Computed values

gaseous RhCp(vtms)(CO), name: carbonyl(cyclopentadienyl)(vinyltrimethylsilane)rhodium by G0W0@ωB97X-D3(BJ)//ωB97X-D3(BJ) (remark: not checked against measurements) → EB of occupied level 25 (numbered from the HOMO, degenerate levels grouped) 18.8 eV, EB of occupied level 26 (numbered from the HOMO, degenerate levels grouped) 21.9 eV, EB of occupied level 27 (numbered from the HOMO, degenerate levels grouped) 22.6 eV, EB of occupied level 28 (numbered from the HOMO, degenerate levels grouped) 22.7 eV, EB of occupied level 29 (numbered from the HOMO, degenerate levels grouped) 23.6 eV, EB of occupied level 30 (numbered from the HOMO, degenerate levels grouped) 27.1 eV
gaseous IrCp(CO)(thf), name: carbonyl(cyclopentadienyl)(tetrahydrofuran)iridium by G0W0@ωB97X-D3(BJ)//ωB97X-D3(BJ) (remark: not checked against measurements) → EB of occupied level 25 (numbered from the HOMO, degenerate levels grouped) 25.5 eV, EB of occupied level 26 (numbered from the HOMO, degenerate levels grouped) 26.8 eV, EB of occupied level 27 (numbered from the HOMO, degenerate levels grouped) 32.5 eV, EB of occupied level 28 (numbered from the HOMO, degenerate levels grouped) 32.8 eV